Calculated properties

## tetragonal Ni₆Ga₄AlSn (space group I4/mmm, no. 139)
vdW-DF2 results
computed band gap: 0.00 eV

## orthorhombic LaMoN₃ (space group Pmc2₁, no. 26)
r²SCAN results
volume: 13.4 Å³/atom

## trigonal Zr₃SSe₅ (space group P3m1, no. 156)
HSE06+D3(BJ) results
computed band gap: 0.69 eV

## tetragonal Nb₄CuSn (space group I422, no. 97), on the lattice of Nb4CuGa
SCAN results
computed band gap: 0.00 eV